Calculated properties

Crystal  Symmetry  System  Theory  Remark  Result  expt.
CoF6FeLi  P321, trigonal  -  PBE+U  -  a 8.768 angstrom; unit-cell edge length c 4.636 angstrom  -
MnO3Rb4  P-1, triclinic  -  PBE+U  -  formation energy -1.4 eV per atom  -
N-melilite La2N4O3Si3  -  -  r²SCAN  without LO-TO splitting  highest Γ-point phonon frequency 1024 1/cm  -
BaO6SnZr2  Pmm2, orthorhombic  -2.4% (010) biaxial strain  r²SCAN  -  electron effective mass 0.81 m_e  -
Cd3SSe2  R3, rhombohedral  +1% (0001) biaxial strain  PBEsol  -  calculated direct band gap 0.654 eV  -
3C-SiC  F-43m  -  r²SCAN  -  calculated direct band gap 5.039 eV  smallest direct gap 6.0 eV (cubic, 300 K)
Mg2GeSnO6  Cc  +0.5% biaxial strain in the (100) plane  PBE  -  electron effective mass 0.35 m_e  -
cubic zinc selenide  -  +0.5% (001) biaxial strain  PBE  -  ρ_calc 5.071 g/cm3; average distance from each atom to its closest neighbor 2.485 angstrom; shortest bond length from Se to its first coordination sphere 2.485 angstrom; d_max from Se to its first coordination shell 2.485 angstrom  unstrained ZnSe (stilleite, cubic, F-43m): density 5.263 g/cm³ (298 K, X-ray cell volume)
AlCo2Nb  P4/mmm, tetragonal  -  PBE  -  K0 194 GPa  -
BaHf4O12PbSr2  I4/mmm, tetragonal  -0.5% (001) biaxial strain  PBE  -  calculated VBM–CBM gap 3.5 eV  -
IPW  P-6m2, hexagonal  -  LDA  -  lowest zone-center optical phonon frequency (negative if imaginary) 38.55 1/cm  -
ε-iron monosilicide  -  +1.6% (001) biaxial strain  r²SCAN  -  volume per atom 11 Å^3/atom  -
C2VW  Pmm2, orthorhombic  -  AM05  doubtful: it includes the strain energy of another functional's geometry  formation energy -0.2 eV per atom  -
Nb3Mo3C4  P4mm  at 7.5 GPa  PBEsol  -  volume per atom 12 Å^3/atom  -
I2O5  P21/c  +3% biaxial strain in the (010) plane  LDA  -  calculated VBM–CBM gap 2.8 eV  -
Zn3As2  Ia-3  -1% biaxial strain in the (001) plane  B3LYP  doubtful: the step to a band edge, which was taken from another method's bands, may not hold here  calculated VBM–CBM gap 0.9 eV  unstrained Zn3As2 (α): band gap 0.93 eV (298 K)